Task: estimate the rev-vdW-DF2 result for the transition state for diffusion of N into the Si/Ti-terminated TiSi(210) surface (axes b < c < a, 1.0 N atoms/nm², between its most stable site on the surface and that up to 2.15 Å deep).
Answer: Δz of N from the topmost clean-surface atoms (positive outward) -1.47 angstrom, nearest-neighbor N–Ti distance 1.92 angstrom, nearest-neighbor N–Si distance 2.17 angstrom and Bader charge on N -1.58 e